Simulation summary

SevenNet-l3i5 (machine-learned potential) gives Fe4 Mn1 Ta1 in P6̄m2 a lowest optical-branch frequency at the BZ center (negative for an imaginary mode) of 54.99 cm⁻¹.